ωB97M-V/SMD//B3LYP-D4 predicts that the GeH<sub>2</sub>(GeH<sub>3</sub>)-GeH<sub>3</sub>/H2O etch reaction (germanium cluster model, Ge-Ge bond breaking, H<sub>3</sub>PO<sub>4</sub>-assisted, aqueous) (with 3 extra water molecules treated explicitly, 1 mol L⁻¹ etchant, direct pathway involving no adduct) (remark: this method missed its lab check; in ωB97M-V/SMD it lies below a neighboring minimum, so is no barrier from that side) has a ΔG‡(TS2, H transfer) measured from the separated reactants at 25 °C of 157.7 kJ mol⁻¹.
rev-vdW-DF2 gives CH<sub>2</sub>CC(a) → CH<sub>2</sub>C(a) + C(a) on RuSi(110) (CsCl prototype, Ru/Si termination) (remark: this method missed its lab check) a forward activation barrier from the adsorbed reactant of 1.48 eV.
r2SCAN meta-GGA predicts that an O atom (neighbours Ga at 1.82 Å (which has 3 O), Ga at 1.89 Å (4 O), Zn at 2.18 Å (4 O); 2.22 Å from the defect) at an O vacancy holding one H (charge 0; as H on metal; the missing O was bonded to 1 In, 1 Ga and 1 Zn; nearest metals Zn at 1.7 Å, In at 2.0 Å, Ga at 2.4 Å, Ga at 3.4 Å and Ga at 3.6 Å) in a-InGaZnO<sub>4</sub> (cooling rate 3 K/ps) (remark: not checked against measurements; a learned potential made the glass; this form is never the stable one in HSE06) has a ¹⁷O isotropic hyperfine coupling constant of -33.9 MHz, a principal value of A(¹⁷O) with the smallest magnitude of -18.0 MHz, an oxygen-17 principal hyperfine parameter A of intermediate magnitude of -18.5 MHz and a principal ¹⁷O HFCC (largest in magnitude) of -65.3 MHz.
RPBE ΔSCF on r2SCAN+rVV10 geometries gives a C atom (in C3H7Si; bonded to 2 H and 2 C) of reacted Si(nPr)Cl3 (split into C3H7Si (on Mo) and 3 × Cl (on Mo)) on bare Mo(110) (coverage 0.89 per nm²) (remark: not checked against measurements; other products may be lower; a charge-transfer final state, so the main line may lie higher) a core-level C 1s binding-energy shift (relative to C bonded to 2 H and 2 C in gaseous Si(nPr)Cl3, after adding the adsorbate-free surface's work function) of -1.74 eV.
HSE06 hybrid DFT predicts that V<sub>In</sub> in cubic In<sub>2</sub>O<sub>3</sub> (In site, CN = 6 (O), d<sub>avg</sub> = 2.19 Å, M = 1 μB (q = 0), 0 μB (q = -1)) (remark: one charge is never the lowest (negative U); a lower electronic state was found; the host also self-traps holes; from an extrapolated curve; such barriers missed their lab check, and real ones can be far lower) has a classical hole-capture energy barrier from the crossing of the configuration-coordinate curves, initial charge -1 of 0.12 eV.
transition-state theory on rev-vdW-DF2//r2SCAN+rVV10 gives tetrakis(ethylmethylamido)hafnium adsorbed on a full inhibitor layer of trimethoxy(propyl)silane (bound by Si(nPr)(OMe)3 + H* → SiC5H13O2* + CH4O; 2.5 per nm²) on amorphous HfO<sub>2</sub> with 6.7×10¹⁴ OH/cm² (1.19 nm² supercell, gas pressure 10 Pa) (remark: not checked against measurements; one patch of a glass that a learned potential made; with estimated vibrations) a common logarithm of the fraction of sites occupied by the intact molecule at equilibrium at 250 °C, disregarding reactions of -10.9.
a mean-field microkinetic model on optB88-vdW//rev-vdW-DF2 (worse than guessing on published processes) gives Ir-on-Ir(111) thermal ALD with Ir[MeC(NMe)2](CO)<sub>2</sub> and N<sub>2</sub>O half-cycles (doses: 10 Pa for 2 s then 100 Pa for 10 s, with 5 s purges, Me-amd: N,N'-dimethylacetamidinate) (remark: this model missed its lab check; the model has no sink for the precursor's carbon, so any that stays limits growth; no sign that the precursor is stable) an upper temperature limit of the ALD window (scanned from 50 to 400 °C) of 275 °C.
r2SCAN on r2SCAN+rVV10 geometries gives Al substituting for Zr paired with an O vacancy at the 180° domain wall on (100) in polar orthorhombic (Pca2₁) ZrO<sub>2</sub> (with the tetragonal pattern reversed and the polar layers in register, charge +1, defect at (0, 0, 0) and (-0.25, -0.25, 0.25) of the non-polar parent's cell, 3-fold O site, one defect per 51 Å² of wall) (remark: not checked against measurements; uncorrected for its images' field, which can attract the wall) a magnitude of ΔE between the domains on either side of the wall of 0.011 eV.
r2SCAN ΔSCF on r2SCAN+rVV10 geometries predicts that an O atom (bonded to S) of intact adsorbed MeSO3H on clean Cu(111) surface (coverage 1.14 × 10¹⁴ cm⁻²) (remark: its lab check passed, but had no case like this) has a binding energy of the O 1s photoemission line (zero at the Fermi level, calibrated using one measured line) of 532.27 eV.
ωB97M-V//ωB97X-D3(BJ) gives the gas-phase dissociation SiF3(SMe)⁺ → SiF2(SMe) + F⁺ (remark: not checked against measurements) a dissociation energy (T = 0 K) of 14.54 eV.
HSE06+rVV10 on r2SCAN+rVV10 geometries predicts that one Au atom on free-standing monolayer 1H-MoS2 with Re in place of one Mo (where it lands, in a periodic sheet of 81 atoms) has an energy of the highest occupied state referenced to the atom-side vacuum level of -5.06 eV and an energy of the lowest unoccupied state referenced to the atom-side vacuum level of -4.43 eV.
CCSD(T)//PBE0-D3(BJ) gives the gas-phase reaction InCl3(NCMe) → InCl3 + MeCN (NCMe: acetonitrile) a BDE at 298 K of 87.5 kJ mol⁻¹.
TASK on r2SCAN+rVV10 geometries gives niobium-doped 2H-WS<sub>2</sub> (P63/mmc) at a doping level of 7.7×10²⁰ atoms/cm³ (4.17% W-site substitution) (non-SOC calculation, bulk layered phase, ordered array of charge-neutral dopants, undoped lattice constants from r2SCAN+rVV10) (remark: not checked against measurements) a VBM position above E<sub>F</sub> of 0.414 eV and an E<sub>C</sub> − E<sub>F</sub> of 1.728 eV.
LAK on r2SCAN geometries predicts that an In atom (bonded to 5 O and 1 H; to 5 O without the defect; 1.96 Å from the defect) at an O vacancy holding one H (charge +1; as H on metal; the missing O was bonded to 3 In and 1 Ga; nearest metals In at 2.0 Å, Ga at 2.0 Å, In at 2.7 Å, In at 3.3 Å and Ga at 3.6 Å) in amorphous phase of In-Ga-Zn-O with 2:1:1 cation stoichiometry (remark: such values missed their lab check, which had only other elements; a learned potential made the glass) has a QCC C_Q for In-115 of -214 MHz.
ωB97M-V//ωB97X-D3(BJ) gives Br atom loss from gaseous SiCl<sub>3</sub>Br to form SiCl<sub>3</sub> (remark: not checked against measurements) a ΔE<sub>diss</sub>(0 K) of 3.91 eV.
a collision-limit estimate on ωB97M(2)//PBE0-D3(BJ) predicts that the gas-phase reaction CoCl2(OMe2) → CoCl2 + Me2O (remark: not checked against measurements) has an upper-bound log10 k(p→∞) at 200 °C, with k in s⁻¹ of 7.8, an upper-bound log10 k(p→∞) at 300 °C, with k in s⁻¹ of 9.3 and an upper-bound log10 k(p→∞) at 400 °C, with k in s⁻¹ of 10.4.
r2SCAN + a Boltzmann size-effect model predicts that CsCl-type ScPd (single-crystalline, (001) top surface, in-plane current with I ⟂ [100], specularity parameter p = 0 at all surfaces) (remark: not checked against measurements; its bulk resistivity comes from a calculation that missed its lab check) has an electrical resistivity at T = 295 K for a square cross-section interconnect line with 5 nm width of 19.3 μΩ cm, an electrical resistivity at T = 295 K for a square cross-section interconnect line with 10 nm width of 14.9 μΩ cm and an electrical resistivity at T = 295 K for a square cross-section interconnect line with 20 nm width of 12.6 μΩ cm.
rev-vdW-DF2 gives surface-bound CHCHC on (210)-oriented HfSi (silicon termination, axial lengths b < c < a) a net atoms-in-molecules (AIM) charge of the adsorbate of -2.34 e, a work function change upon adsorption at one adsorbate per 1.07 nm² of -0.14 eV and an ω<sub>max</sub> of the adsorbate (harmonic) of 2987 cm-1.
RPBE//rev-vdW-DF2 predicts that adsorbed BF on Ru(0001) (remark: the same calculation in rev-vdW-DF2 missed its lab check) has a formation energy w.r.t. BH<sub>3</sub>(g) + HF(g) + H<sub>2</sub>(g) of -2.45 eV.
CCSD(T)//PBE0-D3(BJ) gives the gas-phase reaction AlCp3 + H2O → AlCp2(OH) + CpH (remark: not checked against measurements) a ΔH(298 K) of reaction of -81.7 kJ mol⁻¹.
r2SCAN+rVV10//rev-vdW-DF2 predicts that the decomposition of surface-bound HCOOH to surface-bound COOH and H on Rh(111) with 9.9 coadsorbed CO per nm² (surface cell area 1.01 nm²) (remark: the same calculation in rev-vdW-DF2 missed its lab check on clean surfaces' barriers; the slab's lower magnetic state isn't used; the clean surface's value is doubtful) has a transition-state destabilization relative to the clean surface, both energies referenced to the gas (positive = less stable) of 0.55 eV.
HSE06 hybrid DFT predicts that N replacing one Si atom near the interface of the Al<sub>2</sub>O<sub>3</sub>/Si(001) stack after H addition (3.5 Å deep in Si, interface 1, top Al<sub>2</sub>O<sub>3</sub>/Si(001) interface) (remark: one site in one model; not checked against measurements) has an energy released on binding a free H atom, with the defect in charge state -1 both before and after of 2.27 eV.
rev-vdW-DF2 predicts that AlF3 adsorbed on Al-terminated Al3Ti(110) (remark: this method missed its lab check) has an energy of adsorption (negative = exothermic) of -2.15 eV and an energy of formation from Al(s), HF(g) and H<sub>2</sub>(g) of -5.87 eV.
r2SCAN meta-GGA gives an O atom (bonded to 1 In and 3 Zn; 3.27 Å from the defect) at an O vacancy (charge +2; the missing O was bonded to 1 Ga and 3 Zn; nearest metals Ga at 2.1 Å, Zn at 2.4 Å, Zn at 2.4 Å, Zn at 2.6 Å and Zn at 2.9 Å) in amorphous phase of In-Ga-Zn-O with 1:3:6 cation stoichiometry (remark: not checked against measurements; a learned potential made the glass; includes a lasting rearrangement of the glass; without the cell's charged background, about 0.2 eV higher per unit of positive charge; with the core hole its sign may differ) a ΔE<sub>B</sub>(O 1s, initial state) with respect to the pristine-film O average of 0.21 eV and an O 1s binding energy shift in the initial-state approximation, relative to the same atom without the defect of 0.02 eV.